compound; symmetry; theory; result
La1 P1 S1 Y1; R3m; SCAN; "near-Fermi-level density of states (DOS, window half-width ≈ 0.2 eV) 0.336 states/eV per atom; average v_F 6.993 10⁵ m/s"
Al2 C2 Nb1 Zr3; P3m1; revTPSS; near-Fermi-level density of states (DOS, window half-width ≈ 0.2 eV) 0.375 states/eV per atom